Computed values

Within transition-state theory on r2SCAN+rVV10, the reaction C4H7O2* + H2 → nPrCOOH + H* at a full inhibitor layer of butanoic acid (bound by nPrCOOH + NH2* → C4H7O2* + NH3; 4.3 per nm²) on a-Si3N4 with 4.3 NH2/nm² and 4.3 NH/nm² (A = 1.16 nm², P = 10 Pa) (remark: this method missed its lab check on layers' densities and losses; its edge-sharing tetrahedra may be unusually reactive; one patch of a glass that a learned potential made; the slab has a lower form) is found to have a log10 of the rate coefficient for desorption of the gaseous product in s⁻¹ at 250 °C of 10.4 and a log10 γ (γ = reaction probability per collision) at 250 °C of -20.7.
Within transition-state theory on r2SCAN+rVV10, the reaction O-H* + Ru(EtCp)2 → O-Ru(EtCp)* + EtCpH (Ru(EtCp)2 = bis(ethylcyclopentadienyl)ruthenium) at a full inhibitor layer of 1,3-diisopropylimidazol-2-ylidene (bound by IiPr + H* → C9H17N2*; 0.7 per nm²) on methylated amorphous SiO2 (a model of SiOCH), with 2.8 Si-CH3 and 1.4 OH per nm² (1.45 nm² cell, gas at 10 Pa) (remark: not checked against measurements; one patch of a glass that a learned potential made; the slab may have a lower form; with estimated vibrations) is found to have a log10 of the rate coefficient for desorption of the gaseous product in s⁻¹ at 250 °C of 6.8 and a log10 γ (γ = reaction probability per collision) at 250 °C of -25.9.
The reaction C6H5FN* + H* → FC6H4NH2 at a full inhibitor layer of FC6H4NH2 (bound by FC6H4NH2 + OH* → C6H5NF* + H2O; 3.6 per nm²) on amorphous Al2O3 with 7.2 OH per nm² (1.11 nm² cell) was studied in transition-state theory on r2SCAN+rVV10 (remark: this method missed its lab check on layers' densities and losses; one patch of a glass that a learned potential made; the slab has a lower form), where its log10 of the rate coefficient for desorption of the gaseous product in s⁻¹ at 250 °C equals 8.5.
Within transition-state theory on r2SCAN+rVV10, the reaction C5H13O3Si* + H2O → C5H14O3Si + OH* at a full inhibitor layer of trimethoxy(propyl)silane (bound by Si(nPr)(OMe)3 + H* → SiC5H13O2* + CH4O; 2.0 per nm²) on a-TiO2 (4.1 OH/nm²) (A = 1.46 nm², P = 10 Pa) (remark: this method missed its lab check on layers' densities and losses; one patch of a glass that a learned potential made; the reference surface relaxed to a lower form; with estimated vibrations) is found to have a log10 of the rate coefficient for desorption of the gaseous product in s⁻¹ at 250 °C of 7.7 and a log10 γ (γ = reaction probability per collision) at 250 °C of -10.2.
Within transition-state theory on HSE06-D3(BJ)//r2SCAN+rVV10, the reaction [C2H5O]* + HfCl4 → Cl* + [C2H5O]HfCl3 at a full inhibitor layer of ethanol (bound by EtOH + OH* → C2H5O* + H2O; 5.6 per nm²) on Cu2O(100) with 5.6 bridging OH per nm² (a model of copper's native oxide) (1.43 nm² cell, gas at 10 Pa) (remark: not checked against measurements; other bonds change too; the separated products may be too high; with estimated vibrations) is found to have a log10 of the rate coefficient for desorption of the gaseous product in s⁻¹ at 250 °C of 12.7.
Within transition-state theory on optB88-vdW//r2SCAN+rVV10, the reaction Si-H* + SiMe3(NMe2) → Si-SiMe3* + HNMe2 (SiMe3(NMe2) = (dimethylamino)trimethylsilane) on H-terminated Si(110) (one H per top-layer Si atom) (A = 1.25 nm², P = 10 Pa) (remark: not checked against measurements) is found to have a log10 of the rate coefficient for desorption of the gaseous product in s⁻¹ at 250 °C of 12.2.